- HfZr2Al [P4/mmm, no. 123]: r2SCAN meta-GGA computed fundamental gap including spin–orbit effects 0.00 eV
- TiTeSe [P21/m, no. 11]: r²SCAN+rVV10 computed fundamental gap including spin–orbit effects 0.00 eV
- RhPt8Al2 [C2/m, no. 12]: r2SCAN meta-GGA computed fundamental gap including spin–orbit effects 0.00 eV
- Ba5SnI4 [I4/m]: HSE06 hybrid DFT computed fundamental gap including spin–orbit effects 0.00 eV
- PdCuSn4 [I4/mcm, no. 140]: r2SCAN meta-GGA computed fundamental gap including spin–orbit effects 0.00 eV
- VCuSb [I4/mmm, no. 139]: r2SCAN meta-GGA computed fundamental gap including spin–orbit effects 0.00 eV
- SrMgSn2 [Pnma, no. 62]: HSE06 hybrid DFT computed fundamental gap including spin–orbit effects 0.00 eV
- GdUIr2 [P21/m]: r2SCAN meta-GGA computed fundamental gap including spin–orbit effects 0.00 eV
- Ba3La3YTe8 [R-3m, no. 166]: HSE06 hybrid DFT computed fundamental gap including spin–orbit effects 0.00 eV
- PtCu4Au2 [I4/mmm, no. 139]: r2SCAN meta-GGA computed fundamental gap including spin–orbit effects 0.00 eV
- CuPdPtSe4 [Imma, no. 74]: HSE06 hybrid DFT computed fundamental gap including spin–orbit effects 0.00 eV
- ZrNb2Sn [Cmcm, no. 63]: r2SCAN meta-GGA computed fundamental gap including spin–orbit effects 0.00 eV
- CsCl-type TaRu: r2SCAN meta-GGA computed fundamental gap including spin–orbit effects 0.00 eV
- Pd2Au2Zn5 [P-1, no. 2]: r2SCAN meta-GGA computed fundamental gap including spin–orbit effects 0.00 eV
- Ba3CdTe2O9 [P-3m1, no. 164]: HSE06 hybrid DFT computed fundamental gap including spin–orbit effects 0.00 eV
- CsEuMgTe3 [Cmcm]: r²SCAN+rVV10 computed fundamental gap including spin–orbit effects 0.00 eV
- Sc6ZrSn [P4/mmm, no. 123]: r2SCAN meta-GGA computed fundamental gap including spin–orbit effects 0.00 eV
- SnTa3S6 [P63/mcm, no. 193]: HSE06 hybrid DFT computed fundamental gap including spin–orbit effects 0.00 eV
- TiTa2Ir9 [P4/mmm]: r2SCAN meta-GGA computed fundamental gap including spin–orbit effects 0.00 eV
- Rh2Pt8Sb [C2/m, no. 12]: r2SCAN meta-GGA computed fundamental gap including spin–orbit effects 0.00 eV
- Ba3Y3ScTe8 [R-3m, no. 166]: HSE06 hybrid DFT computed fundamental gap including spin–orbit effects 0.00 eV
- Zr4GeTe4 [C2/m]: HSE06 hybrid DFT computed fundamental gap including spin–orbit effects 0.00 eV
- Pt5Zn2Ge [Pbam, no. 55]: HSE06 hybrid DFT computed fundamental gap including spin–orbit effects 0.00 eV
- Ge2Sb2S5 [P-3m1]: HSE06 hybrid DFT computed fundamental gap including spin–orbit effects 0.06 eV
- MgPdAu6 [Fmmm, no. 69]: r2SCAN meta-GGA computed fundamental gap including spin–orbit effects 0.00 eV
- MgIn4SnSe8 [R3m, no. 160]: HSE06 hybrid DFT computed fundamental gap including spin–orbit effects 0.00 eV
- Nb4SnC2Se [P-6m2, no. 187]: r2SCAN meta-GGA computed fundamental gap including spin–orbit effects 0.00 eV
- Tl3Mn2NpSe6 [C2/m, no. 12]: r²SCAN+rVV10 computed fundamental gap including spin–orbit effects 0.00 eV
- PdI2Br [Pmmn, no. 59]: r²SCAN+rVV10 computed fundamental gap including spin–orbit effects 0.00 eV
- Sr2Y3Te6 [C2/m, no. 12]: r²SCAN+rVV10 computed fundamental gap including spin–orbit effects 0.00 eV
- Co2Te [Cmcm, no. 63]: r²SCAN+rVV10 computed fundamental gap including spin–orbit effects 0.00 eV
- Hf3In4 [P4/mbm, no. 127]: r2SCAN meta-GGA computed fundamental gap including spin–orbit effects 0.00 eV